Formula  Case  Functional  Remark  Shift of the highest occupied level from its position in the polar Pca2_1 phase, using anion alignment [eV]  Conduction band minimum relative to that of the polar Pca21 phase (aligned at the anions) [eV]
Si-doped orthorhombic Pbcn HfO2 with 3.12% of cation sites doped  fully relaxed, single Hf31SiO64 SQS  HSE06 on r2SCAN+rVV10 geometries  not checked against measurements  -0.25  -0.13